First-principles data

(101) TlCu₃In₆SiTe₁₃ surface [P1] by r²SCAN+rVV10 => specific surface energy 0.42 J/m²
GeSe (germanium selenide) [P6₃mc], (101̄0) slab by r2SCAN meta-GGA => specific surface energy 0.16 J/m²